Calculated properties

| Compound | Symmetry | System | Method | Remark | Result | measured |
|---|---|---|---|---|---|---|
| Zn7Sb | P-6m2, No. 187 | - | r²SCAN+SOC | doubtful | density of states within about 0.2 eV of the Fermi level 0.375 states/eV per atom | - |
| Sn3Zn2SeSTe3 | Cm, No. 8 | - | WC | doubtful: it includes the strain energy of another functional's geometry | formation energy -0.3 eV per atom | - |
| CaAl2Se4 | I422, No. 97 | - | DFT-r2SCAN | without LO-TO splitting | highest zone-center phonon frequency 427 cm⁻¹ | - |
| TaAgPtZn | I-4m2, No. 119 | - | DFT-PBEsol | without LO-TO splitting | highest zone-center phonon frequency 174 cm⁻¹ | - |
| VCoGa2 | P4/mmm, No. 123 | - | OFR2 | - | density of states within about 0.2 eV of the Fermi level 0.591 states/eV per atom; mean Fermi velocity 3.081 10⁵ m/s | - |
| Tl2AlGaS4 | I-42m | - | DFT-HSE06 | - | formation energy -0.8 eV per atom | - |
| Ba2SnO4 | Pbam, No. 55 | - | SevenNet-l3i5 (machine-learned potential) | - | formation energy -2.2 eV per atom | - |
| In2SbAlAs4 | R3m, No. 160 | - | TASK | - | density of states within about 0.2 eV of the Fermi level 0.099 states/eV per atom | - |
| W3NbC2N2 | Pmm2, No. 25 | - | DFT-r2SCAN | - | resistivity at 300 K 30 μΩ cm | - |
| Ni5Al3 | Cmmm, No. 65 | +1% biaxial strain in the (100) plane | DFT-PBEsol | - | volume 11 Å³ per atom | - |
| SrIr2B2 | Fddd, No. 70 | - | DFT (LDA) | - | density of states within about 0.2 eV of the Fermi level 0.173 states/eV per atom | - |
| TiAl3 | Pmmm, No. 47 | - | DFT-PBEsol | - | bulk modulus 104 GPa | TiAl3 (tI8, I4/mmm): bulk modulus 105.6 GPa (polycrystal, average of single-crystal constants) |
| YZrCu2 | Fm-3m, No. 225 | - | rev-vdW-DF2 | - | volume 19 Å³ per atom | - |
| Ta2NbPd6Al3 | Cmmm, No. 65 | - | SCAN | - | density of states within about 0.4 eV of the Fermi level 0.572 states/eV per atom | - |
| VCrB2 | Amm2, No. 38 | - | DFT (LDA) | - | density of states within about 0.2 eV of the Fermi level 0.561 states/eV per atom; mean Fermi velocity 3.462 10⁵ m/s | - |
| Ge4As7N | R3, No. 146 | - | DFT-HSE06 | - | volume 19 Å³ per atom | - |
| Ru2Pt3 | R-3m, No. 166 | +2.4% biaxial strain in the (0001) plane, other dimensions held | optB86b-vdW | - | density of states within about 0.2 eV of the Fermi level 1.177 states/eV per atom | - |
| TaVMn4Ga2 | I4/mmm, No. 139 | - | MS0 | doubtful | volume 13 Å³ per atom | - |
| CaCu3Ge | P4mm, No. 99 | - | PET-OMat-S (machine-learned potential) | - | elastic constant C44 36.36 GPa; Poisson's ratio (Hill average) 0.326; longitudinal speed of sound in a polycrystal 4.429 km/s; transverse speed of sound in a polycrystal 2.251 km/s; elastic Debye temperature 290.4 K | - |
| Lu2PdAg | P4/mmm | - | PET-OMat-S (machine-learned potential) | - | volume 21 Å³ per atom | - |
| MgAgAsO4 | Cmcm, No. 63 | - | r²SCAN+D3(BJ) | - | formation energy -1.7 eV per atom | - |
| SrAgI2Br | C2, No. 5 | - | DFT-r2SCAN | - | volume 37 Å³ per atom | - |
| Sn2S3Te | P-3m1, No. 164 | +1% biaxial strain in the (0001) plane | HSE06+D3(BJ) | - | calculated smallest direct gap 1.292 eV; energy relative to the unstrained cell 2.076 meV/atom; mean in-plane stress, positive in tension 1.360 GPa | - |
| LuInO3 | Imma, No. 74 | - | DFT-PBEsol | - | calculated band gap 1.7 eV | - |
| CuSiO3 | Pmma, No. 51 | -3% uniaxial strain along [010] | HSE06+D3(BJ) | not the ground state | net magnetic moment 0.2 μB per atom | - |
| In5GaAs6 | P31m, No. 157 | - | DFT-r2SCAN | - | density 5.512 g/cm³; mean distance to the nearest neighbour 2.564 Å; lattice constant a 7.372 Å; lattice constant c 6.998 Å; mean distance from In to its 4 nearest neighbours 2.642 Å; mean distance from Ga to its 4 nearest neighbours 2.473 Å | - |
| TaTiSi2 | Pmn21, No. 31 | on the lattice of ZrTiSi2 | HISS | - | calculated band gap 0.0 eV | - |
| TaTi3V2Cu2 | Pmm2, No. 25 | - | SevenNet-0 (machine-learned potential) | - | transverse speed of sound in a polycrystal 2.190 km/s; elastic Debye temperature 299.0 K | - |
| CaMgSn | F-43m, No. 216 | - | DFT (LDA) | - | calculated smallest direct gap 1.274 eV | - |
| TaNb3Mo3Al | R3, No. 146 | - | DFT (LDA) | - | density of states within about 0.2 eV of the Fermi level 0.643 states/eV per atom | - |
| PtPd2Cu | Cmmm, No. 65 | - | PET-OMat-S (machine-learned potential) | without LO-TO splitting | highest zone-center phonon frequency 233 cm⁻¹ | - |
| TiMo2CN2 | P3m1, No. 156 | - | BEEF-vdW | - | formation energy -0.6 eV per atom | - |